First-principles data

1. trigonal CsYSnCl<sub>6</sub> (P312), -2.25% isotropic strain within the (0001) plane: HSE06+BSE binding energy of the lowest direct exciton 1.300 eV, energy of the lowest bright exciton 3.642 eV, refractive index at 589 nm with excitons 1.966
2. rhombohedral Ag<sub>2</sub>MgHgF<sub>6</sub> (R-3): G0W0+BSE binding energy of the lowest direct exciton 0.888 eV